Compound, System, Method, Remark, Result
bare (0001) β-Si3N4, "Si atom (bonded to 2 H and 2 N, and to N of the surface) of intact adsorbed SiH2(NHtBu)2, areal coverage of 0.67 per square nanometer", PBEsol ΔSCF on r²SCAN+rVV10 geometries, "its lab check passed, but had no case like this; the surface is metastable, as it has a lower form; partly dissociated, with a bond stretched by over 18%; at best metastable, as a reacted form is lower", "Si 2p3/2 core ionization energy (relative to the vacuum level of the surface with no adsorbate, calibrated using one experimental peak) 106.60 eV; ΔE_B(Si 2p3/2) relative to the substrate line -0.12 eV"
"Si0.5Ge0.5(100), with OH on each dimer's Si and H on its Ge, on alternate sides of the row", "surface Si atom (bonded to O and Si, and to 2 O of the adsorbate; 1.1 Å below the adsorbate-free surface's top heavy atom) beside reacted RuO4 (split into O2Ru (on Ge and Si), O (on Si) and O (on Ge and Si)), coverage 0.82 per nm²", r²SCAN ΔSCF on r²SCAN+rVV10 geometries, "its lab check passed, but had no case like this; one random arrangement of the alloy; other products may be lower", "Si 2p3/2 core ionization energy (relative to the vacuum level of the surface with no adsorbate, calibrated using one experimental peak) 105.67 eV; ΔE_B(Si 2p3/2) relative to the substrate line 2.04 eV; Si 2p3/2 CLS in the initial-state approximation, relative to the substrate peak 0.79 eV; final-state (screening) contribution to the Si 2p3/2 binding energy shift from the substrate line 1.25 eV"
clean m-HfO2(-111), "Si atom (bonded to 4 F, and to O of the surface) of intact adsorbed SiF4, areal coverage of 0.76 per square nanometer", r²SCAN ΔSCF on r²SCAN+rVV10 geometries, "its lab check passed, but had no case like this; at best metastable, as a reacted form is lower", "Si 2p3/2 core ionization energy (relative to the vacuum level of the surface with no adsorbate, calibrated using one experimental peak) 108.93 eV"
silicon (100) surface in the 2×1 reconstruction with one fluorine atom bonded to each dimer atom, "Si atom (in H8NSi3; bonded to 2 H and N, and to F of the surface) of reacted trisilylamine (split into FH8NSi3 (with F from the slab, with no bond to the surface) and H (on Si)), areal coverage of 0.85 per square nanometer", PBEsol ΔSCF on r²SCAN+rVV10 geometries, "its lab check passed, but had no case like this; other products may be lower", "Si 2p3/2 core ionization energy (relative to the vacuum level of the surface with no adsorbate, calibrated using one experimental peak) 107.53 eV; ΔE_B(Si 2p3/2) relative to the substrate line 1.89 eV"
"bare NiSi(010), in the setting Pnma, whose b is the shortest axis", "surface Si atom (bonded to 4 Ni and Si, and to Co of the adsorbate; 0.1 Å above the adsorbate-free surface's top heavy atom; one of 2 alike) beside intact adsorbed CoCp2, coverage 0.89 per nm²", RPBE ΔSCF on r²SCAN+rVV10 geometries, "its lab check passed, but had no case like this; the thin slab distorts; the surface is metastable, as it has a lower form; partly dissociated, with a bond stretched by over 18%; a bond of the surface opens", Si 2p3/2 core-level binding energy relative to E_F (calibrated against one experimental peak) 99.18 eV; ΔE_B(Si 2p3/2) relative to the substrate line -0.49 eV
α-cristobalite SiO2(101) with OSiMe3 and OH coverages of 2.4 and 2.4 nm⁻², "surface Si atom (bonded to O and 2 C, and to O of the adsorbate; 1.4 Å below the adsorbate-free surface's top heavy atom) beside reacted SOCl2 (turned into CH3Cl2OS (with CH3 from the slab, on Si)), areal coverage of 0.61 per square nanometer", r²SCAN ΔSCF on r²SCAN+rVV10 geometries, "its lab check passed, but had no case like this; one of several forms of this termination; other products may be lower", "Si 2p3/2 core ionization energy (relative to the vacuum level of the surface with no adsorbate, calibrated using one experimental peak) 106.52 eV; ΔE_B(Si 2p3/2) relative to the substrate line -1.32 eV; Si 2p3/2 CLS in the initial-state approximation, relative to the substrate peak -0.99 eV; final-state (screening) contribution to the Si 2p3/2 binding energy shift from the substrate line -0.33 eV"
clean Al(111) surface, "Si atom (in SiH2; bonded to 2 H, and to 2 Al of the surface) of the adsorbed product of the step SiH3* → SiH2* + H* (earlier: SiH4 dissociates at its bond to H), areal coverage of 0.91 per square nanometer", PBEsol ΔSCF on r²SCAN+rVV10 geometries, "its lab check passed, but had no case like this; the product may have lower forms", Si 2p3/2 core-level binding energy relative to E_F (calibrated against one experimental peak) 99.01 eV
"In2O3(111) (bixbyite, clean surface)", "Si atom (bonded to 2 N and 2 C) of intact adsorbed SiMe2(NMe2)2, areal coverage of 0.56 per square nanometer", r²SCAN ΔSCF on r²SCAN+rVV10 geometries, "its lab check passed, but had no case like this", "Si 2p3/2 core ionization energy (relative to the vacuum level of the surface with no adsorbate, calibrated using one experimental peak) 107.08 eV"
clean Ru(0001) surface, "Si atom (bonded to 3 O and C) of intact adsorbed Si(nPr)(OMe)3, areal coverage of 0.63 per square nanometer", RPBE ΔSCF on r²SCAN+rVV10 geometries, "its lab check passed, but had no case like this", Si 2p3/2 core-level binding energy relative to E_F (calibrated against one experimental peak) 102.42 eV
"hydroxylated α-Al2O3(0001), with 15.3 bridging OH per nm²", "Si atom (in a molecule with no bond to the surface; bonded to O and 3 C) of intact adsorbed SiMe3(OMe), coverage 0.73 per nm²", PBEsol ΔSCF on r²SCAN+rVV10 geometries, "its lab check passed, but had no case like this", "Si 2p3/2 core ionization energy (relative to the vacuum level of the surface with no adsorbate, calibrated using one experimental peak) 105.72 eV"
"clean, distorted cubic TaN(100) surface", "Si atom (in I2Si; bonded to 2 I, and to Ta of the surface) of reacted SiI4 (split into I2Si (on Ta) and 2 × I (on Ta)), areal coverage of 0.65 per square nanometer", PBEsol ΔSCF on r²SCAN+rVV10 geometries, "its lab check passed, but had no case like this; the thin slab distorts; the surface is metastable, as it has a lower form; the slab is probably too thin, so it may be 0.4 eV off; other products may be lower", Si 2p3/2 core-level binding energy relative to E_F (calibrated against one experimental peak) 99.84 eV
bare TiN (100) substrate, "Si atom (in C4H12NSi; bonded to 2 H and N, and to N of the surface) of the adsorbed product of the step SiH2(NHtBu)2 → SiH2(NHtBu)* + NHtBu*, areal coverage of 0.86 per square nanometer", r²SCAN ΔSCF on r²SCAN+rVV10 geometries, "its lab check passed, but had no case like this; the program warned about the relaxation's electronic state; the product may have lower forms; the hole is probably overscreened in this small cell", Si 2p3/2 core-level binding energy relative to E_F (calibrated against one experimental peak) 102.11 eV